DFT results

According to LAK on r2SCAN geometries, an In atom (neighbours O at 2.11, 2.13, 2.14, 2.18 and 2.23 Å; nearest metal Ga at 2.95 Å; 4.95 Å from the defect) at an O vacancy with one H 2.3 Å away (charge 0; as H on metal; the missing O was bonded to 2 Ga and 1 Zn; the metals nearest to the vacant site are Ga at 1.6 Å, Zn at 2.6 Å, Ga at 2.9 Å, Zn at 3.4 Å and Ga at 3.4 Å) in amorphous phase of In-Ga-Zn-O with 2:3:1 cation stoichiometry (remark: not checked against measurements; a learned potential made the glass; the isotropic part lacks core polarization; this form is never the stable one in HSE06) has an isotropic hyperfine constant A_iso of ¹¹⁵In of 247 MHz, a principal hyperfine parameter Aii of ¹¹⁵In (smallest in magnitude) of 242 MHz, a second-strongest principal hyperfine coupling to the indium-115 nucleus of 242 MHz and a largest-magnitude eigenvalue of the In-115 hyperfine matrix of 257 MHz. According to ωB97M-V/SMD//B3LYP-D4, the first intermediate in HF-induced W–O bond rupture in water for a WO2(OH)–OWO2OH cluster representing WO3 (6 further explicit waters, etchant at 1 mol/L, a path on which the metal first binds the new group; at this point: with the bond whole and a new group other than water on the metal) has a W-O WBO (bond to leaving group) of 0.83, an intrinsic atomic orbital (IAO) charge on the W center of 2.10 e, a leaving-oxygen IAO charge of -0.82 e and a W–F Wiberg index for the newly created bond of 0.57. According to r²SCAN, P-site N in the core of the 30° P-core Shockley partial in BP (F-43m) (Burgers vector 1/6⟨112⟩, line along ⟨110⟩, glide plane (111), core structure: glide set, with its core atoms paired along the line, one defect per 12.8 Å of line) (remark: this method missed its lab check in Si) has a defect–dislocation interaction energy at defect charge q = 0, with attraction counted as positive of 0.73 eV. At the r2SCAN+rVV10 level, a slab model of the orthorhombic Pca21 HfO2 (010) surface (free-standing, 6 cation layers) (polar axis c, 2×1 cell, bare, doped with 2 Y for Hf and 1 O vacancy per 53 Å² cell, dopants in the second cation layer at the face with the higher vacuum level before doping) (remark: not checked against measurements) shows an average ECN of Y of 6.5, a mean yttrium bond length ⟨d⟩ of 2.327 Å, an average net Bader charge per Y atom of 2.28 e, an Y–Y nearest-neighbour separation of 4.79 Å, a closest Y-to-O-vacancy distance of 2.15 Å and an average change in bond vectors far from the dopants of 0.08 Å. According to r2SCAN+rVV10, the band of the antisymmetric C-H stretch of CH3 bonded to Si (6 modes per cell) at the reacting site before the step O-SiMe3* + [AlMe2(OiPr)]2 → O-Al2Me3(OiPr)2* + SiMe4 (earlier: SiMe3(NMe2) binds at O-H and loses NMe2 as HNMe2) on alpha-cristobalite SiO2 (101) surface carrying 4.9 × 10¹⁴ single silanols/cm² (cell area 1.6 nm²) has an average length of the stretching bonds of 1.095 Å and a Cartesian spring constant between the bonded atoms along the internuclear axis of 30.0 eV/Å². At the ωB97X-D3(BJ) level, the TS of the ligand exchange Sn(CH3)4(g) + Zn(C2H5)2(g) → Sn(C2H5)(CH3)3(g) + Zn(C2H5)(CH3)(g) (singlet reaction channel) shows a magnitude of the imaginary wavenumber of 167 cm^-1, a length of the extra tin-zinc bond connecting the two reaction partners of 2.65 Å, a Mayer bond index of the additional Sn–Zn bond joining the two reactants of 0.22 and a total Hirshfeld charge of the reactant 1 fragment of 0.00 e. At the GGA-PBEsol level, a monolayer of In2Se3 based on the α-In2Se3 structure (at +2% biaxial strain, in a form with sixfold metals and the middle anion off-centre, on the polar form's lattice) (remark: not checked against measurements) shows a ΔE_tot w.r.t. the polar polymorph of 51.48 meV per 5-atom cell. At the r²SCAN level, a Zn atom (bonded to 4 O; 2.74 Å from the defect) at interstitial H (charge -1; as H on metal; nearest metals Zn at 1.6 Å, Zn at 1.9 Å, Zn at 2.7 Å, Ga at 2.9 Å and Zn at 3.3 Å) in amorphous phase of In-Ga-Zn-O with 1:3:6 cation stoichiometry (remark: such values missed their lab check; a learned potential made the glass; usually not the lowest form at this charge; includes a lasting rearrangement of the glass) shows a ⁶⁷Zn quadrupole coupling constant (C_Q) of 18.8 MHz and an asymmetry parameter η of the electric field gradient tensor of 0.65. According to DD-r2SCAN, the (As_C–H_i) defect complex in diamond (C) (net spin moment: 0 μB for charge +2, 1 μB for charge +1) (remark: the pair isn't bound at some charges) has a (2+/+) defect level above the top of the valence band of 0.66 eV and a (2+/+) defect level below the bottom of the conduction band of 4.92 eV. According to GGA-PBEsol, the band of the O-H stretch of hydrogen-bonded OH bonded to two Hf (the higher in wavenumber of 2 such; one mode per cell) at the reacting site before the step O-H* + O-HfCl3* → (O)2HfCl2* + HCl (earlier: HfCl4 binds at O-H and loses Cl as HCl; one surface proton had also moved) on hydroxylated monoclinic HfO2(001), with 7.6 bridging OH per nm² (1.1 nm² cell) has an average length of the stretching bonds of 0.989 Å. According to HSE06, the (Mg_Ga–Si_Ga) defect complex in beta-Ga2O3 (charge +1, spin 1/2, on the Ga site with 4 O at a mean 1.84 Å and the Ga site with 6 O at a mean 2.00 Å, about C1 symmetry, nucleus: Si with 4 O at 1.64 to 1.66 Å, part of the defect, 4.48 Å from the atom with the most spin) (remark: the isotropic part lacks core polarization) has a Si-29 contact hyperfine constant of 0.04 MHz and an axial component b of the ²⁹Si hyperfine tensor (A∥ = a + 2b) of -0.22 MHz. According to r²SCAN, the (C_O–La_Zr) defect complex in monoclinic ZrO2 (charge 0, at a 4-fold site of O, C1 symmetry, local vibrational mode: the highest of 2, mainly a stretch of O-C) (remark: its lab check passed, but had no case like this) has a harmonic frequency of 1051 cm^-1, a harmonic wavenumber ν̃ with the defect's carbon-12 atom replaced by carbon-13 of 1028 cm^-1 and a harmonic wavenumber after ¹⁶O → ¹⁸O isotopic substitution of one oxygen atom 1.40 Å from the defect's carbon of 1027 cm^-1. At the r²SCAN level, N_Si near the HfO2/Si(001) interface (2.1 Å beneath the top (001) surface of Si in contact with HfO2, interface 1) (remark: one site in one model; includes a wider rearrangement of the stack; its depth differs with its charge; the same calculation in HSE06 missed its lab check) shows a +1/0 trap level above the silicon valence band edge of 0.10 eV. According to r2SCAN+rVV10, the band of the O-H stretch of OH bonded to Ga (one mode per cell) at the reacting site before the step O-SnMe3* + H2O → O-SnMe2(OH)* + CH4 (earlier: SnMe4 binds at O-H and loses Me as CH4) on amorphous InGaZnO4 with 6.9 OH/nm² (cell area 1.2 nm²) (remark: one small patch, and a learned potential made the glass) has an average length of the stretching bonds of 0.961 Å and a Cartesian spring constant between the bonded atoms along the internuclear axis of 50.2 eV/Å². At the HSE06 level, the C_O-H complex near the amorphous Al2O3/bixbyite In2O3(001) interface (depth into In2O3 (bixbyite) from interface 1: 2.5 Å) (remark: one site in one model; one charge is only metastable; the passivant doesn't stay bonded at the defect; includes a wider rearrangement of the stack; an unsure charge correction; its depth differs with its charge; this method missed its lab check) shows a thermodynamic charge transition level ε(+7/+5) above the valence-band maximum of bixbyite In2O3 of 2.93 eV. At the r²SCAN level, a Ga atom (bonded to 4 O; 2.90 Å from the defect) at interstitial H (charge -1; as a hydroxyl; nearest metals Ga at 2.5 Å, Zn at 2.6 Å, Zn at 2.6 Å, Zn at 2.9 Å and Ga at 2.9 Å) in amorphous phase of In-Ga-Zn-O with 1:1:4 cation stoichiometry (remark: not checked against measurements; a learned potential made the glass; it may ionize in a larger cell; metals trap two of the electrons, and in HSE06 such forms are almost never as stable as charge +1; without the cell's charged background, about 0.2 eV higher per unit of positive charge; with the core hole its sign may differ) shows a Ga 1s XPS binding energy shift (initial-state approximation) referenced to the mean of all Ga sites in the defect-free film of 0.14 eV and a ΔEB(Ga 1s, initial state) with respect to the same site in the defect-free cell of 0.09 eV. At the r²SCAN level, the polar Pca2₁ phase of Hf0.5Zr0.5O2 with 6.25 cat.% La and H on 3.12% of anion sites (zero stress, single Hf15Zr15La2O62H2 SQS, homogeneous polarization switching via the tetragonal phase) (remark: not checked against measurements) shows a polarisation switching barrier of 64.2 meV per formula unit, an energy of the polarization-reversed state with respect to the starting state, for a fixed dopant arrangement of 37.6 meV per formula unit and a switched charge density along c divided by two (Ps) of 46.4 μC cm⁻². According to r²SCAN, an In atom (bonded to 5 O; 3.00 Å from the defect) at an O vacancy with one H 2.3 Å away (charge -1; as H on metal; the missing O was bonded to 1 In and 2 Zn; the metals nearest to the vacant site are Zn at 1.5 Å, Zn at 1.6 Å, In at 1.8 Å, In at 3.0 Å and In at 3.7 Å) in amorphous indium-zinc oxide (5:1 In:Zn) (remark: not checked against measurements; a learned potential made the glass; it may ionize in a larger cell; metals trap two of the electrons, and in HSE06 such forms are almost never as stable as charge +1; without the cell's charged background, about 0.2 eV higher per unit of positive charge; with the core hole its sign may differ) has an In 1s XPS binding energy shift (initial-state approximation) referenced to the mean of all In sites in the defect-free film of 0.36 eV and a ΔEB(In 1s, initial state) with respect to the same site in the defect-free cell of 0.02 eV. According to r2SCAN-D4//ωB97X-D3(BJ), the gas-phase ligand exchange TaI5 + SiCl4 → TaClI4 + SiCl3I (remark: not checked against measurements) has a ΔrH(298 K) of 1.0 kJ/mol. At the HSE06 level, a near-interface interstitial H atom in the pseudomorphic In0.5Ga0.5As-on-InP(001) stack (3.1 Å into In0.5Ga0.5As from interface 1, charge +1 configuration bonded to 1 As, charge -1 configuration bonded to 1 Ga) (remark: one site in one model) shows a net spin magnetic moment in charge state +1 of 0.00 μ_B, a shortest bond distance from the H atom, to a neighbouring As, charge state +1 of 1.530 Å and an IAO charge on the hydrogen atom (q = +1) of -0.04 e. At the r2SCAN+rVV10 level, the added Co atom (originally bonded to 4 Cl) carrying 2 I (the surface has 2 Cl fewer) on CoCl2(10-14) with one added CoCl2 unit (1.49 nm² cell) shows a Co Bader charge of 0.89 e, a total ligand charge from Bader analysis of -0.74 e, a displacement of the Co atom away from the surface of 0.30 Å, a d_min(Co–surface) of 2.20 Å and a Nb(Co–surface), remaining of 2. According to LAK on r2SCAN geometries, a Zn atom (bonded to 4 O at 1.96 to 2.05 Å) in amorphous gallium-zinc oxide (2:1 Ga:Zn) (defect-free, melt-quenched sample 4) (remark: such values missed their lab check; a learned potential made the glass; the sign means little, as η is near 1) has a ⁶⁷Zn quadrupole coupling constant (C_Q) of -17.4 MHz. At the harmonic transition-state theory on rev-vdW-DF2 level, the reaction Si2H6* → SiH3SiH2* + H* on Si-terminated tetragonal MoSi2(112) precovered with 9.7 CO per nm² (1.24 nm² cell) (remark: this method missed its lab check on clean surfaces' barriers; the surface itself rearranges; the layer has a lower arrangement that the search missed; the layer rearranges into a higher form than its reference, and a lower one may exist; may include a further rebuilding of the surface; a lower path may have been missed) shows a log10 of the rate constant of the forward reaction in s⁻¹ at 200 °C of -12.6, a log10 of the rate constant of the forward reaction in s⁻¹ at 300 °C of -8.3 and a log10 of the rate constant of the forward reaction in s⁻¹ at 400 °C of -5.3. According to GGA-PBEsol, the band of the symmetric C-H stretch of CH2 bonded to C and Ru (one mode per cell) at the reacting site after the step Pt(MeCp)Me3 → C9H15Pt* + H* (Pt(MeCp)Me3 dissociates at a C-H bond of the ring's methyl) on bare ruthenium (0001) substrate (cell area 1.0 nm²) (remark: such values missed their lab check in r2SCAN+rVV10; the product may have lower forms) has a harmonic vibrational frequency of 2981 cm^-1. At the rev-vdW-DF2 level, CH3N(C)CH(O)CHN(C)CH3* → CH3N(C)CHCHO* + CH3NC* on Co(0001) (remark: this method missed its lab check) shows a reaction barrier measured from the adsorbed reactant of 0.43 eV. At the LAK ΔSCF on r2SCAN geometries level, an O atom (of a hydroxyl; neighbours Ga at 2.03 Å (which has 3 O), Ga at 2.05 Å (5 O), Ga at 2.18 Å (5 O); H at 0.987 Å; 0.99 Å from the defect) at interstitial H (charge -1; as a hydroxyl; nearest metals Ga at 2.5 Å, Ga at 2.5 Å, Ga at 2.6 Å, Ga at 2.6 Å and Ga at 3.0 Å) in amorphous indium-gallium oxide (1:5 In:Ga) (remark: a learned potential made the glass; metals trap two of the electrons, and in HSE06 such forms are almost never as stable as charge +1; without the cell's charged background, about 0.2 eV higher per unit of positive charge) shows an O 1s core-level binding energy shift relative to the O average in the defect-free film of 1.43 eV. According to r²SCAN, ordered B-for-Al substitution (1 per 8 Al sites) in AlN (P63mc) (WZ structure, P3m1 Al7BN8 cell, charge state q = 0, tension ∥ [0001], other σij = 0) (remark: the structure may change to another form before the highest stress) has a relative change in volume ΔV/V0 under 14.4% tensile strain of 10.6 %, a relative change in volume ΔV/V0 under 14.7% tensile strain of 10.9 %, a relative change in volume ΔV/V0 under 15.3% tensile strain of 11.4 %, a relative change in volume ΔV/V0 under 16.6% tensile strain of 12.7 %, a relative change in volume ΔV/V0 under 17.8% tensile strain of 13.8 % and a relative change in volume ΔV/V0 under 18.4% tensile strain of 14.4 %. According to one-shot HSE06 on r2SCAN+rVV10 orbitals and geometries, a free-standing (100) film of 6 cation layers cut from polar orthorhombic (Pca21) ZrO2 (polar axis c, 1×2 cell, bare, doped with 1 Mg for Zr and 1 O vacancy per 51 Å² cell, dopants in the second cation layer) (remark: not checked against measurements) has a solution energy of Mg taking up rock-salt MgO and giving off monoclinic ZrO2 of 0.663 eV per Mg. According to TASK on r2SCAN geometries, InGaZnO4:Ce (R3m) at a doping concentration of 7.7×10²⁰ cm⁻³ (6.25% of Ga replaced) (non-SOC calculation, crystal with distinct Ga and Zn layers, ordered array of charge-neutral dopants, undoped lattice constants from r2SCAN) (remark: not checked against measurements; its carriers are neither clearly free nor bound; the conduction band edge is ill-defined) has an energy change from undoped to doped crystal for the lowest majority-spin sublevel of the conduction band minimum of 0.013 eV, a spectral weight (lowest level of the split CB edge, majority spin) of 82 %, a 2nd-lowest majority-spin CBM sublevel shift (doped minus undoped) of 0.557 eV and a majority-spin spectral weight of the second-lowest split conduction-band-edge level of 13 %. According to r²SCAN, Mg migration by the vacancy mechanism in TiB2 (P6/mmm) (on Ti's site, paired with a vacancy of Ti) has a Bader atomic charge of magnesium in the transition-state configuration of 1.66 e, a μ(Mg) at the transition state of 0 μ_B, a relaxation volume ΔV_rel at the transition state of 5.9 Å³, a closest Mg-B contact in the saddle-point configuration of 2.31 Å and a closest Mg-Ti contact in the saddle-point configuration of 2.57 Å. At the HSE06 on r2SCAN geometries level, BP (F-43m) with C replacing 1.56% of the P atoms (6.7×10²⁰ cm⁻³) (periodically repeated neutral dopants, lattice constants fixed at the undoped r2SCAN values, no SOC) (remark: not checked against measurements) shows a number of valence-band holes per acceptor of 1 and a computed undoped band-gap energy Eg0 of 1.964 eV. At the r2SCAN+rVV10 level, the ligand transfer F* + Al(C2H5)3 → C2H5* + AlF(C2H5)2, which hands C2H5 to a top In atom (originally bonded to 3 O and 3 F) on fluorinated bixbyite In2O3(111), with 3.4 F per nm² (1.78 nm² cell) shows a ZPE correction to the transition-state energy (vs. separated reactants) of 0.00 eV and a ZPE correction to the reaction energy (separated reactants → separated products) of 0.02 eV.